Simulation summary

At the r2SCAN level, an O atom (bonded to 2 Ga and 1 Zn; 2.87 Å from the defect) at an O vacancy (charge +2; the missing O was bonded to 1 In and 2 Zn; nearest metals In at 2.3 Å, Zn at 2.5 Å, Zn at 2.8 Å, Ga at 3.2 Å and Ga at 3.4 Å) in amorphous InGaZnO4 of low density (4.75 g/cm³) (remark: not checked against measurements; a learned potential made the glass; without the cell's charged background, about 0.2 eV higher per unit of positive charge; with the core hole its sign may differ) shows an O 1s binding energy shift without final-state effects, relative to the O average in the defect-free film of 1.10 eV and a change in the atom's initial-state O 1s binding energy on introducing the defect of 1.05 eV.